DFT results

Cd2OS (space group I-42d) / AMSET (on r²SCAN+U's bands) / electron mobility in the cell: 521.1 cm² V⁻¹ s⁻¹ / μ_h in the photovoltaic cell: 15.9 cm² V⁻¹ s⁻¹
calcium nickel boride (Ca₃Ni₇B₂) (space group R-3m) / r²SCAN / formation enthalpy: -0.32 eV per atom
LiCa2Si2 (space group C2/m) / r²SCAN / shear elastic modulus: 32 GPa / modulus of elasticity in tension: 78 GPa
BaSi6N8 (space group Imm2) / diffusion Monte Carlo on cohesion (with LDA's fixed nodes, against r²SCAN) / diffusion Monte Carlo correction to the cohesive energy: 0.02 eV per atom